DFT results

Compound	Symmetry	Case	Theory	Remark	Result
Pd₆Cu₂Ge (001) surface	C2/m, no. 12	thickness t = 15.4 Å	HISS	-	workfunction 4.50 eV
In6Ga2P3As5	P1	neutral P vacancy (next to 2 Ga and 2 In), 32-atom cell	HSE06 hybrid DFT	-	calculated widest band gap in the vicinity of the Fermi level 0.501 eV; calculated energy separation between the highest filled and lowest empty states 0.000 eV
ordered In₀.₈Ga₀.₂As	Cm, no. 8	neutral Va_As defect (site 5 of 5), 30 atoms per supercell	optB88-vdW	-	calculated energy separation between the highest filled and lowest empty states 0.000 eV
ruthenium monoboride (RuB)	Immm, no. 71	Fe_Ru defect, Fe doping level: 12.5%	HSE06 hybrid DFT	-	density of states within about 0.4 eV of the Fermi energy 0.241 states/eV per atom
Pt₄Ni₃Ga (100) surface	I4/mmm, no. 139	thickness t = 3.8 Å	HSE12s	doubtful: the cells may be in different spin or electronic states, so their differences needn't come from the stated change	workfunction 4.89 eV
CaCr₂Se₄	P2/m, no. 10	neutral Va_Se defect (3-fold site), 28 atoms per supercell	r2SCAN meta-GGA	-	total magnetic moment per cell 26 μ_B; maximum atom-resolved spin moment 3.513 μ_B
CoRh₂Se₄	Fd3̄m, no. 227	-	PBEsol+DMFT	-	largest screened d-shell local moment in the paramagnetic phase 0.574 μ_B; largest instantaneous d-shell magnetic moment 1.577 μ_B; mass enhancement m*/m 1.473
MoAl₅	P6₃22, no. 182	Ge_Al defect (site 2 of 3), 1 out of 30	HSE06 hybrid DFT	-	density of states within about 0.4 eV of the Fermi energy 0.162 states/eV per atom
MgYSn₂ (100) surface	I4/mmm, no. 139	thickness t = 4.5 Å	DFT (PBEsol)	-	specific surface energy 0.80 J/m²
Hf4GeSi	I422	(100) surface, 6.5 Å film	DFT (PBEsol)	-	density of states within about 0.2 eV of the Fermi energy 0.833 states/eV per atom
Nb3MoRu2	P4/mmm	neutral Ru-on-Nb antisite (14-fold site), 24-atom cell	r2SCAN meta-GGA	-	mean outward displacement of first-shell atoms from the defect site 0.004 Å; maximum host-atom displacement 0.302 Å
NbWMo4	Cmm2	(010) surface, 6.7 Å film	DFT (PBEsol)	-	density of states within about 0.2 eV of the Fermi energy 0.923 states/eV per atom
MnPtGe (112̄0) surface	P6̄m2, no. 187	thickness t = 6.4 Å	DFT (PBEsol)	-	average nearest-neighbor distance 2.527 Å; film thickness t from the outermost nuclear positions 4.748 Å; shortest nearest-neighbor distance 2.433 Å
IrB2	Pmmn	(100) surface, 4.7 Å film	HSE06 hybrid DFT	-	calculated electronic band gap 0.00 eV
dinickel silicide (Ni₂Si)	P6̄2m, no. 189	(101̄0) face, thickness t = 11.1 Å	r2SCAN meta-GGA	-	average nearest-neighbor distance 2.308 Å; film thickness t from the outermost nuclear positions 9.489 Å; shortest nearest-neighbor distance 2.269 Å
Sc₄Rh₂CuZn (101̄0) surface	R3̄m, no. 166	thickness t = 6.6 Å	r2SCAN meta-GGA	-	density of states within about 0.2 eV of the Fermi energy 0.731 states/eV per atom
ScTaGa	P4/nmm, no. 129	-	HSE06 hybrid DFT	-	density of states within about 0.4 eV of the Fermi energy 0.365 states/eV per atom
Na₂PSe₃	Cmce, no. 64	N_P defect, 1 out of 4	r2SCANh	-	calculated widest band gap in the vicinity of the Fermi level 1.844 eV; calculated energy separation between the highest filled and lowest empty states 1.844 eV
CsAlH2	Cmcm	(100) surface, 11.9 Å film	HSE06 hybrid DFT	-	calculated minimum vertical band gap 0.686 eV
Mg₃ZnAl	C2/m, no. 12	-	OFR2	doubtful: it includes the strain energy of another functional's geometry	E_form 0.02 eV atom⁻¹
Y₂Ni₂Cu₃	C2/m, no. 12	neutral Cu_Ni defect, supercell size: 28 atoms, reference: pure elements	r2SCAN meta-GGA	-	defect formation energy 0.09 eV
Y6CoCu5	Immm	(001) surface, 14.4 Å film	HSE12	doubtful: it includes the strain energy of another functional's geometry	specific surface energy 1.12 J/m²
MnRhNiAl	F4̄3m, no. 216	-	PBEsol+DMFT	-	calculated electronic band gap 0.00 eV
Ta₂AgF₁₂	P1̄, no. 2	-	r2SCAN+D3(BJ)	-	density of states within about 0.4 eV of the Fermi energy 0.202 states/eV per atom
low-temperature orthorhombic sodium cyanide (001) surface	Pmmn, no. 59	thickness t = 14.6 Å	HISS	-	VBM depth below vacuum 8.80 eV
lacunar spinel V4GeSe8	F-43m	(001) surface, 10.0 Å film	DFT (PBEsol)	-	net magnetization 0.33 μB per atom
Ca₄PtAu (101) surface	P4/mmm, no. 123	thickness t = 8.1 Å	vdW-DF-C09	-	specific surface energy 0.76 J/m²
Ca₄AgCuN₂ (010) surface	Amm2, no. 38	thickness t = 3.5 Å	HISS	doubtful: it includes the strain energy of another functional's geometry	specific surface energy 0.86 J/m²
Y3InS	Cmcm	P substituting for S, 1 in 6	HSE06 hybrid DFT	-	density of states within about 0.4 eV of the Fermi energy 0.572 states/eV per atom
K3WO3F3	R3	Cl substituting for O, 1 in 9	HSE06 hybrid DFT	-	unit-cell edge length a 6.283 Å; c 15.82 Å; mean nearest-neighbor distance dNN of the dopant site 2.454 Å; relative change in volume per atom 3.884 %
Li2BaCaP2	P-3m1	-	DFT (PBEsol)	-	c13 28.70 GPa; c33 72.73 GPa; c44 37.89 GPa; Poisson's ratio νH in the Hill approximation 0.203; polycrystalline longitudinal sound velocity 5.391 km s⁻¹; polycrystalline shear wave velocity 3.289 km s⁻¹
YInZnS₃	Cmcm, no. 63	Cd_Zn defect, 1 out of 6	PET-MAD-S 1.6 (machine-learned potential)	-	substitution energy E_sub 0.58 eV